Simulation summary

r2SCAN gives a Zn atom (bonded to 4 O; 3.88 Å from the defect) at an O vacancy holding one H (charge +1; as H on metal; the missing O was bonded to 1 Ga and 3 Zn; nearest metals Ga at 1.8 Å, Zn at 1.9 Å, Zn at 2.9 Å, Zn at 3.1 Å and Ga at 3.3 Å) in a-InGaZnO4 cooled at a rate of 3 × 10¹² K/s (remark: not checked against measurements; a learned potential made the glass; includes a lasting rearrangement of the glass; without the cell's charged background, about 0.2 eV higher per unit of positive charge; with the core hole its sign may differ) an initial-state zinc 1s core-electron binding energy minus its mean value in the film without defects of -0.12 eV and an initial-state contribution to the Zn 1s binding energy shift, referenced to the same atom with no defect present of -0.14 eV.